{"compound": "cubic Sc2O3", "space_group": "Ia-3", "system": "interstitial Ni", "method": "r²SCAN", "nearest-neighbor Ni-O distance (charge state +4) [Å]": 1.91, "nearest-neighbor Ni-O distance (charge state +3) [Å]": 1.91, "nearest-neighbor Ni-O distance (charge state +2) [Å]": 2.07, "nearest-neighbor Ni-O distance (charge state 0) [Å]": 1.87}